DFT results

We ran r2SCAN+U on VO (Cm, #8) and found that its J_s is 0.00 T and its lowest energy among non-FM spin configurations, referenced to FM is -438 meV per magnetic atom.

When CoMnS2 (P3m1) is calculated with r²SCAN, the J_s is 0.00 T and the lowest energy among non-FM spin configurations, referenced to FM is -203 meV per magnetic atom.